The initial uptake of MoCl5 after the inhibitor acetic acid (100 Pa; a full layer wherever it stays) on H-terminated Si(100)-(2×1) (one H per dimer atom) vs. a-SiO2 (4.1 OH/nm²) (precursor supplied at 10 Pa) was studied in transition-state theory on HSE06-D3(BJ)//r²SCAN+rVV10 (no better than guessing on published processes) (remark: r2SCAN+rVV10 missed its lab check on sticking probabilities; first steps on ideal surfaces, not a film's selectivity; one patch of a glass that a learned potential made; the limits are for a further step that takes 1 s or no time; the slab has a lower form; this approach missed its lab check on selectivity), where its decadic logarithm of the rate of uptake on H-terminated Si normalised to that on SiO2 (lower bound, 250 °C) equals 9.4 and its upper bound of log₁₀ of the uptake rate on hydrogen-terminated silicon relative to SiO2 at 250 °C equals 17.2.